Simulation summary

1. a-GaZnO (Ga:Zn = 5:1), Ga atom (bonded to 4 O at 1.82 to 1.86 Å) (the 2nd highest in coupling of 3 such), sample 1, generated by quenching, no defect introduced: r²SCAN (remark: such values missed their lab check; a learned potential made the glass) ⁷¹Ga C_Q 7.5 MHz, quadrupolar asymmetry parameter η$_Q$ 0.55
2. 3-atom Ru cluster on Ru(0001), with a quarter layer of O in hcp hollows (2×2), putative global minimum, including any reaction with the surface: GGA-PBEsol (remark: the same calculation in r2SCAN+rVV10 missed its lab check; it reacts with the surface, and a lower structure may well be missing) energy per atom to break the cluster up completely into isolated adatoms on the surface 1.49 eV, formation energy per atom with respect to bulk metal 1.18 eV, mean adsorption energy per atom relative to free atoms (positive = exothermic) 6.59 eV
3. 4H-SiC (P63mc), interstitial F, 4H polytype, charge -1, no free-carrier scattering, averaged over directions: PBEsol (partly with r2SCAN force constants) + T-matrix and Boltzmann transport (remark: the same calculation in r2SCAN missed its lab check on dopants that give free carriers; the defect's scattering is probably a little low; from a small supercell, whose images affect the defect strongly) defect concentration giving Δκ$_L$/κ$_L$,0 = −10% at 300 K 1.9e+19 per cm³, defect concentration giving Δκ$_L$/κ$_L$,0 = −50% at 300 K 2.8e+20 per cm³
4. β-gallia, N in an interstitial position, C1-symmetric defect at the 3-fold O site, q = 0: r²SCAN d(N–O) at the defect 1.328 Å, net μ$_{spin}$ 1 μ_B
5. the aqueous cleavage of the Si-N bond of Si(OH)3-NH2 (a cluster model of silicon nitride) by HF2⁻ with NH4⁺, 3 further explicit waters, etchant at 1 mol/L, its parts already together, associative path: B3LYP-D4/C-PCM (remark: this method missed its lab check; ωB97M-V's Si-N barriers are far below those from measured etch rates) ΔG(lower → upper point) at T = 25 °C using the barrier-determining pair from ωB97M-V 16.0 kJ/mol
6. zincblende aluminum monophosphide, Fe in an interstitial position: DD-RSH-CAM (remark: a lower state may be missing; a further charge may be stable; this method missed its lab check) highest thermodynamically stable charge state 2 e, lower limit of the stable charge states 0.00 e
7. free pair of neutral iron and rubidium atoms, lowest-lying state found, classical elastic scattering, repulsive part of the interaction, vs. relative kinetic energy: scalar-relativistic ωB97M-V (remark: not checked against measurements) transport cross-section σ$_{tr}$ at E = 100 eV 3.81 Å², transport cross-section σ$_{tr}$ at E = 300 eV 2.38 Å², transport cross-section σ$_{tr}$ at E = 1000 eV 1.31 Å², transport cross-section σ$_{tr}$ at E = 3000 eV 0.664 Å²
8. amorphous In-Ga-Zn oxide (In:Ga:Zn = 1:3:2), Ga atom (neighbours O at 1.78, 1.84, 1.84 and 1.95 Å; nearest metal Zn at 2.95 Å; 4.88 Å from the defect) at an O vacancy (charge +1; the missing O was bonded to 1 In and 2 Ga; nearest metals Ga at 1.8 Å, Ga at 1.9 Å, In at 2.7 Å, Zn at 3.4 Å and In at 3.5 Å): r²SCAN (remark: not checked against measurements; a learned potential made the glass; this method's Ga and In couplings were 30 to 70% too small in two measured radicals; the isotropic part lacks core polarization; this form is never the stable one in HSE06) a$_{iso}$ for ⁶⁹Ga 24.8 MHz, principal value of A(⁶⁹Ga) with the smallest magnitude 21.6 MHz, principal ⁶⁹Ga HFCC (middle in magnitude) 22.3 MHz, largest-magnitude principal component of the gallium-69 hyperfine interaction 30.4 MHz
9. (100) facet of HfN, Hf/N-terminated, with adsorbed CHC, in-plane cell area 1.03 nm²: r2SCAN+rVV10//rev-vdW-DF2 (remark: not checked against measurements; the surface itself rearranges; at best metastable in rev-vdW-DF2; the program warned about an electronic state) E$_{form}$ per adsorbate (mean, 11.7 nm⁻², reference states CH$_4$(g), H$_2$(g)) 4.12 eV
10. amorphous InGaZnO$_4$ with a surface OH density of 6.9 nm⁻², Sn atom (in C8H25N4Sn; bonded to 4 N, and to O of the surface) of reacted Sn(NMe2)4 (turned into C8H25N4Sn (with H from the slab, on Ga and O)), adsorbate coverage of 0.86 per nm²: PBEsol ΔSCF on r2SCAN+rVV10 geometries (remark: not checked against measurements; one small patch, and a learned potential made the glass; the surface is metastable, as it has a lower form; other products may be lower) core-level Sn 3d5/2 binding-energy shift (relative to Sn bonded to 4 N in gaseous Sn(NMe2)4) 0.30 eV
11. OH-terminated amorphous HfO$_2$ (6.7 OH nm⁻²), reaction HfCl4 → HfCl3* + Cl* at a full inhibitor layer of butylphosphonic acid (bound by BuPO3H2 + OH* → PC4H10O3* + H2O; 3.3 per nm²), less one molecule per cell,, 1.19 nm² slab cell, gas phase at 10 Pa: transition-state theory on rev-vdW-DF2//r2SCAN+rVV10 (remark: not checked against measurements; an unconfirmed saddle; one patch of a glass that a learned potential made; with estimated vibrations) log10[k(250 °C)/s⁻¹] for the adsorbed precursor state reacting 10.4
12. H_i close to the Si(001)–Si$_3$N$_4$ boundary, 7.2 Å into Si, measured from interface 1, 2 Si bonds (q = +1), 1 Si bonds (q = -1): HISS (remark: one site in one model; shallow levels aren't counted) equilibrium charge state at E$_F$ = E$_{VBM}$ of Si 1 e, stable charge q with the Fermi energy at the bottom of the Si conduction band -1 e